Task: estimate the BLYP+D3 result for Zn3HgGe2Te8 [C2] (remark: doubtful: it includes the strain energy of another functional's geometry).
Answer: energy of mixing from Hg2GeTe4 and Zn2GeTe4 in the I-4 structure 2.637 meV/atom

Task: estimate the PBEsol+D3(BJ) result for the N_S defect (site 1 of 6) in Hg2Zn5S6Se [Cm] (16.7% N).
Answer: calculated widest gap near the Fermi level 0.638 eV and calculated gap between filled and empty levels 0.000 eV

Q: What does DFT-HSE06 give for the neutral V_Cl defect (3-fold site) in RbCa2Cl5 [Immm] (32-atom cell)?
A: The calculated widest gap near the Fermi level is 4.229 eV, the calculated gap between filled and empty levels is 0.957 eV, the net spin moment of the cell is 1 μB and the largest spin moment on one atom is 0.052 μB.

Q: What does r²SCAN+D3(BJ) give for ZrSSe [Pmn2_1]?
A: The calculated widest gap near the Fermi level is 1.009 eV and the calculated gap between filled and empty levels is 1.009 eV.
When ZrSSe (P-3m1) is measured, the band gap is 1.46 eV (single crystal, n-type, approximate).

Q: What does AM05 give for La3Sc3As2S [Cm]?
A: The density of states within about 0.4 eV of the Fermi level is 1.147 states/eV per atom.

Q: What does DFT (LDA) give for an Ag5Se2S(100) slab [Imm2] (10.9 Å film) (remark: doubtful: it includes the strain energy of another functional's geometry)?
A: The surface energy is 0.4 J/m2.

Q: What does DFT-PBEsol give for a 2D sheet of SrCdAsI [R-3m] (2 layers)?
A: The ionization potential is 5.5 eV.

Q: What does DFT-r2SCAN give for BaCaC2O6 [P2_1/m]?
A: The calculated widest gap near the Fermi level is 5.398 eV and the calculated gap between filled and empty levels is 5.398 eV.

Task: estimate the DFT-r2SCAN result for the Sn_Si defect in Ge11Si [C2] (1 in 4).
Answer: lattice constant a 5.670 Å, lattice constant b 17.04 Å, lattice constant c 5.675 Å, mean distance from the doped site to its 4 nearest neighbours 2.597 Å and change in volume per atom 1.293 %

Task: estimate the DFT-r2SCAN result for a neutral P vacancy (site 2 of 3) in Ga6NP5 [C222] (24-atom cell).
Answer: calculated gap between filled and empty levels 0.000 eV

Q: What does r²SCAN+rVV10 give for La6Pt4NiAuIn6 [P-62m]?
A: The calculated band gap is 0.0 eV.

Q: What does SevenNet-0 (machine-learned potential) give for a neutral Al vacancy (4-fold site) in Ba2In5Al3 [P-4m2] (30-atom cell, from the pure elements)?
A: The formation energy is 0.6 eV.